According to scalar-relativistic Hartree-Fock, the Sr + Pd system (two neutral atoms in free space) (lowest electronic state found, relative to the separate atoms) (remark: not checked against measurements) has an interaction energy ΔE_int at 2.2 Å of 0.383 eV.

According to scalar-relativistic r²SCAN, the Ar + Ag system (two neutral atoms in free space) (lowest electronic state found, relative to the separate atoms) (remark: not checked against measurements) has an interaction energy ΔE_int at 1.2 Å of 53.04 eV, an interaction energy ΔE_int at 1.3 Å of 35.54 eV, an interaction energy ΔE_int at 1.4 Å of 23.78 eV, an interaction energy ΔE_int at 1.5 Å of 15.85 eV, an interaction energy ΔE_int at 1.6 Å of 10.54 eV and an interaction energy ΔE_int at 1.8 Å of 4.673 eV.

At the scalar-relativistic CCSD(T) level, an isolated pair of neutral Al and K atoms (lowest electronic state found, relative to the separate atoms) (remark: not checked against measurements) shows an interaction energy ΔE_int at 0.9 Å of 113.9 eV, an interaction energy ΔE_int at 1 Å of 80.25 eV, an interaction energy ΔE_int at 1.1 Å of 54.93 eV, an interaction energy ΔE_int at 1.2 Å of 37.42 eV, an interaction energy ΔE_int at 1.3 Å of 25.71 eV and an interaction energy ΔE_int at 1.4 Å of 17.95 eV.

According to scalar-relativistic MP2, the Ar + K system (two neutral atoms in free space) (lowest electronic state found, relative to the separate atoms) (remark: not checked against measurements) has an interaction energy ΔE_int at 1 Å of 96.00 eV, an interaction energy ΔE_int at 1.1 Å of 67.71 eV, an interaction energy ΔE_int at 1.2 Å of 50.33 eV, an interaction energy ΔE_int at 1.3 Å of 37.93 eV, an interaction energy ΔE_int at 1.4 Å of 27.81 eV and an interaction energy ΔE_int at 1.5 Å of 20.52 eV.

At the scalar-relativistic LDA level, the C + Sn system (two neutral atoms in free space) (lowest electronic state found, relative to the separate atoms) (remark: not checked against measurements) shows an interaction energy ΔE_int at 1.6 Å of -1.863 eV and an interaction energy ΔE_int at 1.8 Å of -3.879 eV.

According to scalar-relativistic ωB97M-V, an isolated pair of neutral H and As atoms (lowest electronic state found, relative to the separate atoms) (remark: not checked against measurements) has an interaction energy ΔE_int at 0.05 Å of 6443.2 eV, an interaction energy ΔE_int at 0.07 Å of 4043.2 eV, an interaction energy ΔE_int at 0.1 Å of 2376.2 eV, an interaction energy ΔE_int at 0.125 Å of 1662.7 eV, an interaction energy ΔE_int at 0.15 Å of 1215.4 eV and an interaction energy ΔE_int at 0.2 Å of 699.5 eV.

According to scalar-relativistic ωB97M-V, the Kr + Bi system (two neutral atoms in free space) (lowest electronic state found, relative to the separate atoms) (remark: not checked against measurements; lacks spin-orbit coupling, which matters here) has an interaction energy ΔE_int at 1.1 Å of 185.7 eV, an interaction energy ΔE_int at 1.2 Å of 125.9 eV, an interaction energy ΔE_int at 1.3 Å of 86.90 eV, an interaction energy ΔE_int at 1.4 Å of 60.61 eV, an interaction energy ΔE_int at 1.5 Å of 42.53 eV and an interaction energy ΔE_int at 1.6 Å of 29.95 eV.

At the scalar-relativistic ωB97M-V level, the Li + Ta system (two neutral atoms in free space) (lowest electronic state found, relative to the separate atoms) (remark: not checked against measurements; lacks spin-orbit coupling, which matters here) shows an interaction energy ΔE_int at 2.2 Å of -0.551 eV.

At the scalar-relativistic r²SCAN level, the Ga + Ta system (two neutral atoms in free space) (lowest electronic state found, relative to the separate atoms) (remark: not checked against measurements) shows an interaction energy ΔE_int at 0.35 Å of 7915.4 eV, an interaction energy ΔE_int at 0.4 Å of 5338.7 eV, an interaction energy ΔE_int at 0.45 Å of 3734.7 eV, an interaction energy ΔE_int at 0.5 Å of 2682.3 eV, an interaction energy ΔE_int at 0.6 Å of 1429.4 eV and an interaction energy ΔE_int at 0.7 Å of 778.3 eV.

According to scalar-relativistic ωB97M-V, the Cr + Bi system (two neutral atoms in free space) (lowest electronic state found, relative to the separate atoms) (remark: not checked against measurements; lacks spin-orbit coupling, which matters here) has an interaction energy ΔE_int at 1.8 Å of 6.744 eV, an interaction energy ΔE_int at 2 Å of 1.860 eV, an interaction energy ΔE_int at 2.2 Å of -0.312 eV and an interaction energy ΔE_int at 2.4 Å of -1.179 eV.

According to scalar-relativistic ωB97M-V, an isolated pair of neutral Ne and Se atoms (lowest electronic state found, relative to the separate atoms) (remark: not checked against measurements) has an interaction energy ΔE_int at 2.8 Å of 0.069 eV and an interaction energy ΔE_int at 3 Å of 0.024 eV.

According to scalar-relativistic PBE0, the Mg + Fe system (two neutral atoms in free space) (lowest electronic state found, relative to the separate atoms) (remark: not checked against measurements) has an interaction energy ΔE_int at 0.45 Å of 855.0 eV, an interaction energy ΔE_int at 0.5 Å of 626.0 eV, an interaction energy ΔE_int at 0.6 Å of 361.1 eV, an interaction energy ΔE_int at 0.7 Å of 224.7 eV, an interaction energy ΔE_int at 0.8 Å of 143.5 eV and an interaction energy ΔE_int at 0.9 Å of 90.39 eV.